First-principles data

The reaction Al(CH3)2* → AlCH3* + CH3* (decomposition of an adsorbed fragment; the group's CH3 moves to a surface Al atom that is bonded to its site, and its Al atom bonds to a surface As atom that is two bonds from its site) at two bonded surface atoms (Al-CH3 and As-Al(CH3)2) on otherwise adsorbate-free AlAs(110) surface (periodic surface cell, 1.36 nm²) was studied in r²SCAN+rVV10 (remark: not checked against measurements; the surface rearranged as it relaxed), where its reaction energy (ΔE_rxn) equals -0.07 eV and its reaction energy for forming the product at the most favourable site found equals -0.15 eV.
An N atom (in C6H16NSi; bonded to 2 C and Si, and to Ga of the surface) of reacted SiH3(NiPr2) (split into C6H16NSi (on Ga and O) and H (on Ga)) on pristine β-Ga2O3(010) (adsorption density 0.73 nm⁻²) was studied in PBEsol ΔSCF on r²SCAN+rVV10 geometries (remark: its lab check passed, but had no case like this; the surface is metastable, as it has a lower form; other products may be lower), where its N 1s BE (vs. E_vac of the adsorbate-free surface, one-point calibration to experiment) equals 404.63 eV.
Within ωB97M-V/SMD//B3LYP-D4, the aqueous hydrolysis intermediate for Ga-As bond scission in the GaAs model cluster Ga(OH)2(H2O)-AsH2 by H2O (4 further explicit waters, in pure water, hydrolysis; at this point: with the bond whole and no new group other than water on the metal) is found to have a Ga-As WBO (bond to leaving group) of 0.32 and an IAO-derived partial atomic charge on the As being displaced of 0.24 e.
A Ga atom (bonded to 5 O; 2.40 Å from the defect) at an O vacancy holding two H (charge +2; as one H on metal and a hydroxyl; the missing O was bonded to 3 Ga; nearest metals Ga at 1.9 Å, Ga at 1.9 Å, Ga at 3.1 Å, Ga at 3.8 Å and Ga at 3.9 Å) in amorphous In-Ga oxide (In:Ga = 1:5) was studied in r2SCAN (remark: such values missed their lab check; a learned potential made the glass), where its C_Q(⁷¹Ga) equals -19.9 MHz and its quadrupole asymmetry parameter η equals 0.62.
Within r²SCAN+rVV10, the reaction ZnEt* → Zn* + Et* (further dissociation; following ZnEt2 → ZnEt* + Et*; the grafted Zn is bonded to two O of the surface) on bare (101) surface of anatase TiO2 (periodic surface cell, 1.16 nm²) (remark: not checked against measurements) is found to have a reaction energy (ΔE_rxn) of 1.37 eV and a reaction energy for forming the product at the most favourable site found of 1.24 eV.
Within PW6B95-D3(BJ)//ωB97X-D3(BJ), the gas-phase abstraction Ir(MeCp)(chd) + F → Ir(cyclo[C(CH2)CHCHCHCH])(chd) + HF (chd: 1,3-cyclohexadiene) (remark: the same calculation in ωB97M-V missed its lab check on transition metals' reaction enthalpies) is found to have a Δ_rH(298 K) of -180.2 kJ mol⁻¹.
The Y–Nb complex (Y_Hf–Nb_Hf) in m-HfO2 (charge -1, spin 1/2, about C1 symmetry, nucleus: Nb with 7 O at 2.00 to 2.26 Å, part of the defect and with the most spin) was studied in PBEsol on HSE06 geometries, where its integrated spin magnetization in the atom's Voronoi volume equals 0.674 electrons.
A Zn atom (bonded to 4 O at 1.89 to 2.13 Å) in amorphous oxide of Ga and Zn in the atomic ratio 1:2 (quenched sample no. 5, free of defects) was studied in r²SCAN with semicore states (remark: such values missed their lab check; a learned potential made the glass), where its C_Q(⁶⁷Zn) equals -24.8 MHz.
Within PBEsol ΔSCF on HSE06 geometries, an O atom (bonded to 3 Al at 1.76 to 2.04 Å; 2.1 Å from the defect's centre; 3.1 Å into the amorphous Al2O3 from the interface at the Ga face (0001) of Al0.25Ga0.75N) at an O vacancy (charge +2; 3.6 Å into the amorphous Al2O3 from the interface at the Ga face (0001) of Al0.25Ga0.75N) in a stack of Al2O3/Al0.25Ga0.75N(0001) interface (remark: atoms' shifts narrowly missed their lab check; one small model of the interface; the glass has partly ordered; includes a wider rearrangement of the stack) is found to have an O 1s binding energy shift with respect to the same atom without the defect of 0.94 eV, an O 1s initial-state shift referenced to the same atom without the defect of 1.17 eV and a ΔE_B^final(O 1s), screening term only, vs. the same atom without the defect of -0.23 eV.
O vacancy with added H near the amorphous Al2O3/amorphous SiO2 interface (within non-crystalline SiO2, 0.5 Å from interface no. 1) was studied in r2SCAN (remark: one site in one model; shallow levels aren't counted; the passivant doesn't stay bonded at the defect; includes a wider rearrangement of the stack; its depth differs with its charge), where its equilibrium charge state for E_F = E_VBM of a-Al2O3 equals 3 e and its stable charge state at the CBM of amorphous Al2O3 equals -1 e.
The band of the skeletal bend at Ge bonded to three Ge and N (mixed with the motion of the slab's own bonds; torsion of CH3 bonded to N; one mode per cell) at the reacting site after the step SiMe3(NMe2) → SiMe3* + NMe2* on p(2×2) asymmetric-dimer phase of bare Ge(100) (supercell cross-section 1.3 nm²) was studied in PBEsol (remark: not checked against measurements; the product may have lower forms; rough, from few k-points), where its in-plane IR intensity per cell (x + y) equals 47 km/mol.
the reaction H2* + I* → HI* + H* on Al/Cu-terminated θ-CuAl2(101) was studied in optB88-vdW//rev-vdW-DF2 (remark: the same calculation in rev-vdW-DF2 missed its lab check), where its barrier height from the separately adsorbed reactants equals 1.35 eV.